Calculated properties

| Compound | Space group | Theory | Conduction-band effective mass [m_e] |
|---|---|---|---|
| MgK2Br2Cl2 | I4/mmm, No. 139 | r2SCAN+rVV10 | 0.38 |